Simulation summary

| Compound | Space group | Functional | ρ [g/cm3] | Energy relative to the most stable decomposition products [meV/atom] | Cohesion energy [eV per atom] | Density of states at the Fermi level [per eV per atom] |
|---|---|---|---|---|---|---|
| BaHg2O3 | Immm | r²SCAN | 9.61 | 175 | 3.06 | 0.18 |